compound & symmetry & functional & ΔE_f [eV atom⁻¹] \\
\hline
Ag(HF)(NO3) & P212121 & DFT (r2SCAN) & -0.7 \\
AlVSiBO₆ & P2₁/c & r2SCAN+U & -2.9 \\
CO2 & P42/mnm & optB86b-vdW & -1.4 \\
Sc₂WO₅ & C2/m & DFT (r2SCAN) & -3.2 \\
YInHfTe5 & Pm & r2SCAN+rVV10 & -0.9 \\
Ag₄PaSb₃O₁₂ & R3m & DFT (r2SCAN) & -1.5 \\
Ti3Si7 & Cmcm & DFT (r2SCAN) & -0.4 \\
MgW₂CoP₄ & P6̄m2 & r2SCAN+rVV10 & -0.4 \\
Fe₂CoNi & P4/mmm & DFT (r2SCAN) & -0.1 \\
Pb₃CdTeSe₃ & Pm3̄m & r2SCAN+rVV10 & -0.5 \\
Al2C & P21/m & DFT (r2SCAN) & -0.1 \\
In₃WO₆ & R3 & r2SCAN+U & -1.8 \\